Computed values

* ordered Sn0.125Si0.375Ge0.5 (R3m), Ga on the Si site (GaSi) (site 1 of 3), on 1 of 12 sublattice sites: SevenNet-0 (machine-learned potential) ΔE_sub -0.09 eV
* Al2Ga3As5 (Cm), Ti substituting for Al (site 2 of 2), 1 in 6: PBEsol (remark: doubtful: it includes the strain energy of another functional's geometry) ΔE_sub 0.99 eV
* Mg3Zn3S2Se3Te (Pm): LDA calculated band gap 0.95 eV
* TaMoS3Se (P3m1), As on the S site (AsS) (site 3 of 3), 16.7% As substitution: PBE (remark: doubtful: the average over energy may be far from the value at the Fermi level itself, and can even change the other way) D(E) averaged from about 0.4 eV below to about 0.4 eV above E_F 0.375 states/eV per atom